Compound, Symmetry, Method, Reflectivity (450 nm) [%], Reflectivity (550 nm) [%], Reflectivity (633 nm) [%], Reflectivity (650 nm) [%]
PuZrB4, "P6/mmm, No. 191", r2SCAN, 47, 49, 51, 51
La2MgRh2, "Immm, No. 71", r2SCAN, 48, 47, 49, 50
LaMg2PtIn, "I4mm, No. 107", r2SCAN, 52, 58, 63, 64
Ru3PdAl4, "Pmmm, No. 47", r2SCAN, 45, 43, 42, 41
Zr3TaC4, Cmmm, r2SCAN, 40, 40, 37, 36
HfZn5, P-62m, r2SCAN, 52, 55, 53, 52
Ti4MoRu3, "P4/mmm, No. 123", r2SCAN, 56, 60, 60, 59
Zr2VRu5B2, "P4/mbm, No. 127", r2SCAN, 58, 56, 58, 58